According to r²SCAN+rVV10, tetragonal AlInP₂(100) [zincblende (110)] on top of cubic cadmium sulfide (110) has a work of separation W_sep of 1.70 J/m², a minimum distance across the interface of 2.32 Å and a dipole-induced energy shift at the interface of 0.18 eV. According to r²SCAN+rVV10, orthorhombic silicon diselenide (010) on top of tetragonal cadmium tin arsenide (100) has an ideal work of separation of 0.24 J/m², a minimum interfacial distance of 3.17 Å and a dipole-induced potential shift at the interface of -0.22 eV. According to r²SCAN+rVV10, bilayer NbS2Cl2 (remark: this method failed a lab check: work of separation) has a W_sep of 0.23 J/m². According to r²SCAN+rVV10, tetragonal tin(101) on top of monoclinic zirconia(110) (remark: this method failed a lab check: work of separation) has an ideal work of separation of 0.75 J/m². At the r²SCAN+rVV10 level, orthorhombic Pd₇Se₄(100) on top of tetragonal zinc germanium phosphide (100) (remark: this method failed a lab check: work of separation) shows an ideal work of separation of 1.93 J/m². At the r²SCAN+rVV10 level, Pm-3m Ti3AlC(100) on Fm-3m Ag(100) shows an ideal work of separation of 2.88 J/m², a minimum interfacial distance of 2.83 Å and a CPD of -0.38 eV. According to r²SCAN+rVV10, Pm-3m NdCd(110) on Pm-3m ZrRu(110) has an ideal work of separation of 2.78 J/m², a minimum interfacial distance of 2.84 Å and a CPD of -0.80 eV. According to r²SCAN+rVV10, cubic lanthanum bismuthide (100) on top of tetragonal InGaP₂(112) [zincblende (110)] (remark: this method failed a lab check: work of separation) has an ideal work of separation of 0.75 J/m².